| Compound | Space group | Case | Method | Result |
|---|---|---|---|---|
| TaCu₃ | P4/mmm | (001) facet | r2SCAN meta-GGA | ΔE_H₂O* (r2SCAN) -0.44 eV; ΔE_NH₃* (r2SCAN) -0.69 eV; ΔEad(H₂O) − ΔEad(NH₃) from DFT with r²SCAN 0.252 eV |
| ordered Hg₀.₅Cd₀.₅Te | I-42d | (110) facet | r2SCAN meta-GGA | valence band maximum below the vacuum level 5.29 eV |
| Ag₂₄TeS₇F₈ | R3 | (01-12) facet | r2SCAN meta-GGA | E_surf 0.33 J m⁻² |
| LiCd₂InS₄ | Cm | V_S⁰ defect | HSE06 hybrid DFT | change in total supercell magnetisation on introducing a vacancy 0.00 μ_B |
| Ru₅CuAl₆ | Immm | (123) facet | RPBE | work function Φ 4.59 eV |
| Ca₂AgSi₃ | Fmmm | (111) facet | RPBE | adsorption energy of intact N₂ (RPBE) -0.11 eV |
| Ag₂AuBr₆ | P2₁/c | - | r2SCAN+rVV10 | volume per atom 27.9 A^3/atom |
| HgZn3Te4 | Pmn21 | - | r2SCAN meta-GGA | bulk modulus 47 GPa |
| Bi₅CuS₈ | C2/m | - | r2SCAN+rVV10 | mass density 6.69 g/cm^3; E_compound − E_competing phases 22 meV per atom; energy of cohesion 3.37 eV/atom |
| Fe₂Al₃Si | P4mm | (110) facet | RPBE | ΔE_O (RPBE) -0.783 eV |
| ErNiIr | Imma | (110) surface, no spin | r2SCAN meta-GGA | work function Φ 3.65 eV |
| TbBiCl6 | Amm2 | - | r2SCAN+rVV10 | volume per atom 24.3 A^3/atom |